Calculated properties

Q: What does LC-ωPBE give for cubic Bi₁₂SiO₂₀ in I23 (r2SCAN-optimized structure)?
A: The calculated least direct gap is 8.77 eV.

Q: What does r2SCAN0 give for monoclinic TiCaSiO₅ in C2/c?
A: The energy of formation is -3.4 eV per atom.
Measurements on TiCaSiO5 (sphene) find a formation enthalpy of -2603.3 kJ/mol (298 K).